Crystal, Space group, System, Functional, Remark, Result
SnSe2, -, 2D sheet, DFT (PBE), -, CBM effective mass 0.33 m_e
Nb2TaVO8, "Cmm2, No. 35", -, DFT (PBEsol), not the ground state, D_calc 6.683 g/cm3; average nearest-neighbor distance ⟨dNN⟩ 1.996 angstrom; cell parameter a 6.729 angstrom; b lattice parameter 6.791 angstrom; lattice parameter c 5.935 angstrom; ⟨d⟩ from the Ta site to its 6 NNs 2.013 angstrom